Computed values

crystal, case, method, remark, "log10(sr) at 300 °C, with sr the reactive sticking coefficient without blocking by the layer"
reaction Mo(PhEt)2* → Mo(PhEt)* + PhEt* on Mo(110) precovered with 4.6 O per nm², "1.75 nm² cell, PhEt: ethylbenzene", harmonic transition-state theory on rev-vdW-DF2, "this method missed its lab check on clean surfaces' barriers; the path may rise further; any barrier to entering the layer is left out; only an estimate, as no saddle converged; may be too fast, as any rise to the separated fragments isn't counted", 0.0